First-principles data

formula; case; theory; mean length of its Ge-O bonds to the surface (before the kick) [Å]; length of its Ge-F bond to the surface (before the kick) [Å]; length of its F-Ge bond to the surface (before the kick) [Å]; Ge-F bond length within the group (before the kick) [Å]; total Bader charge of the group (before the kick) [e]; Bader charge of the kicked Ge (before the kick) [e]
fluorinated rutile GeO2(110), with 5.6 terminal F and 5.6 bridging F per nm²; recoil ejection of GeF from the surface, Ge at z_top − 1.96 Å (z_top = highest atom), GeF kicked as one unit along the outward normal with its shared ligands, bonded to the surface via 4 Ge-O, 1 Ge-F and 1 F-Ge, A = 1.07 nm², T = 0 K; DFT (r2SCAN); 1.86; 1.92; 1.92; 1.92; 1.80; 2.46